TiTaGe2Si2 [C2]
functional: PBE
density of states within about 0.2 eV of the Fermi level: 0.284 states/eV per atom